DFT results

When TiGa₃ in I4/mmm, no. 139 is calculated with DFT-r2SCAN, the enthalpy of formation is -0.4 eV per atom.
We ran r²SCAN+rVV10 on MgAl₂SiP₄ in P-42m, no. 111 and found that its enthalpy of formation is -0.6 eV per atom.
When Sr2LaAgHf2Zr2O12 in P1 is calculated with DFT-r2SCAN, the enthalpy of formation is -3.4 eV per atom.
We ran DFT-r2SCAN on Cs2Au5In8 in P3m1 and found that its enthalpy of formation is -0.3 eV per atom.
We ran DFT-r2SCAN on TaBeB in I-4m2, no. 119 and found that its enthalpy of formation is -0.7 eV per atom.
We ran DFT-PBEsol on YNi4B in P6/mmm and found that its enthalpy of formation is -0.5 eV per atom.
We ran DFT-r2SCAN on BiV₂SbO₈ in C2, no. 5 and found that its enthalpy of formation is -2.1 eV per atom.
When VRu2Rh8Ir in P4/mmm is calculated with DFT-r2SCAN, the enthalpy of formation is -0.2 eV per atom.